## cluster of 6 Al atoms on TiN(111) where the next N layer is replaced in full by O, lowest total energy among the structures sampled, no cluster-surface reaction
DFT (PBEsol) results
remark: the same calculation in r2SCAN+rVV10 missed its lab check; a larger cell may hold a lower, longer shape; an idealized termination; the flat form isn't level
energy per atom to break the cluster up completely into isolated adatoms on the surface: -0.21 eV
adatom detachment energy (one atom, final state an isolated adatom): -0.44 eV
excess energy per atom relative to the bulk metal: 0.28 eV
E_b/n relative to isolated gas-phase atoms (positive = bound): 3.53 eV
E_frag (4 + 2 atoms, fragments adsorbed): -0.75 eV
E_frag (3 + 3 atoms, fragments adsorbed): -0.44 eV